Simulation summary

ZrHgSe2 in R3m / HSE06 hybrid DFT / calculated minimum direct band gap 0.730 eV
K2NiF4-type Rb2ZnF4 in I4/mmm / HSEsol+SOC / calculated minimum direct band gap 7.914 eV